Calculated properties

r2SCAN on HSE06 geometries gives Y on Al's site next to Y on Al's site in α-Al2O3 (R-3c) (charge +2, spin 1, about C1 symmetry, nucleus: Y with 9 O at 2.04 to 2.91 Å, part of the defect, 6.14 Å from the atom with the most spin) a net spin within the atom's Voronoi cell of -0.004 electrons.